We ran DFT-r2SCAN on Sc2AlGaO6 (space group Cm) and found that its theoretical electronic band gap is 3.37 eV.
We ran MACE-MPA-0 (machine-learned potential) on the (101̄0) LaNiZn surface (space group #189) (6.2 Å film) and found that its specific surface energy is 1.03 J m⁻².